Calculated properties

| crystal | case | theory | remark | standard Gibbs free energy change at 25 °C [kJ mol⁻¹] |
|---|---|---|---|---|
| aqueous conversion of [Ca(C2O4)(OH)(H2O)5]⁻ (pentagonal bipyramidal, singlet, ligand bound by 1 carboxyl O) to [Ca(C2O4)(OH)(H2O)3]⁻ (octahedral, singlet, ligand bound by 2 carboxyl O) | balanced by liquid water; ligand, in any protonation state: oxalate | ωB97M-V/SMD//B3LYP-D4 with 12 explicit outer waters and a learned potential's vibrations | not checked against measurements; unsure by about 10 kJ/mol | 4.0 |
| aqueous conversion of [Au(C3H2O4)(OH)(H2O)] (square planar, singlet, ligand bound by 2 carboxyl O) to [Au(C3H3O4)(OH)2(H2O)] (square planar, singlet, ligand bound by 1 carboxyl O, protonated at carboxyl O) | balanced by liquid water; ligand, in any protonation state: malonate | r2SCAN-D4/SMD//B3LYP-D4 with no outer waters | not checked against measurements | 4.4 |